Simulation summary

PW91 run on α′-Ag3In (Pm-3m), (111) surface, 7.3 Å film (remark: doubtful) finished: average DOS within approximately ±0.2 eV of the Fermi level = 0.546 states/eV per atom